Hf(HBr)N adsorbed on the Hf/N-terminated HfN(100) surface; rev-vdW-DF2; sum of net atomic Bader charges over the adsorbate -0.50 e; ΔΦ upon adsorption (1 adsorbate per 1.03 nm²) 0.59 eV; harmonic ν_max of the adsorbate 1469 cm-1